Computed values

We ran HSE06 on r²SCAN geometries on an In atom (bonded to 5 O; 3.65 Å from the defect) at an O vacancy (charge +2; the missing O was bonded to 2 In and 2 Zn; nearest metals Zn at 2.3 Å, In at 2.5 Å, Zn at 3.1 Å, Ga at 3.3 Å and In at 3.3 Å) in amorphous InGaZnO4 with a low mass density of 5.24 g cm⁻³ (remark: such values missed their lab check, which had only other elements; a learned potential made the glass) and found that its C_Q (e²qQ/h) of ¹¹⁵In is -139 MHz.
We ran HSE06 on r²SCAN geometries on an In atom (bonded to 5 O; 2.75 Å from the defect) at interstitial H (charge -1; as a hydroxyl; nearest metals Zn at 2.3 Å, Zn at 2.4 Å, Zn at 2.5 Å, In at 2.8 Å and Zn at 3.0 Å) in amorphous In-Zn oxide (In:Zn = 1:2) (remark: such values missed their lab check, which had only other elements; a learned potential made the glass; metals trap two of the electrons, and in HSE06 such forms are almost never as stable as charge +1) and found that its C_Q (e²qQ/h) of ¹¹⁵In is 85 MHz.
We ran DFT-r2SCAN on an In atom (bonded to 5 O; 3.18 Å from the defect) at interstitial H (charge +1; as a hydroxyl; nearest metals In at 2.6 Å, In at 2.8 Å, In at 2.9 Å, In at 3.2 Å and In at 3.3 Å) in amorphous In2O3 (a-In2O3) (remark: such values missed their lab check, which had only other elements; a learned potential made the glass; the sign means little, as η is near 1) and found that its C_Q (e²qQ/h) of ¹¹⁵In is -172 MHz and its η (EFG) is 0.92.
We ran LAK on r²SCAN geometries on an In atom (with a share of the trapped electrons; neighbours O at 2.15, 2.16, 2.30, 2.37 and 2.48 Å; nearest metal In at 2.82 Å; 2.36 Å from the defect) at interstitial H (charge -1; as a hydroxyl; nearest metals In at 2.4 Å, Zn at 2.5 Å, In at 2.5 Å, In at 2.8 Å and In at 2.9 Å) in amorphous In-Ga-Zn-O (In:Ga:Zn = 4:1:1) (remark: such values missed their lab check, which had only other elements; a learned potential made the glass; metals trap two of the electrons, and in HSE06 such forms are almost never as stable as charge +1; includes a lasting rearrangement of the glass) and found that its C_Q (e²qQ/h) of ¹¹⁵In is -283 MHz and its η (EFG) is 0.70.
When an In atom (bonded to 6 O; 3.99 Å from the defect) at an O vacancy holding two H (charge +2; as one H on metal and a hydroxyl; the missing O was bonded to 2 In and 2 Zn; nearest metals Zn at 1.9 Å, In at 2.2 Å, In at 2.2 Å, Zn at 2.6 Å and Zn at 3.5 Å) in amorphous In-Ga-Zn oxide (In:Ga:Zn = 2:1:1) is calculated with HSE06 on r²SCAN geometries (remark: such values missed their lab check, which had only other elements; a learned potential made the glass), the C_Q (e²qQ/h) of ¹¹⁵In is 248 MHz.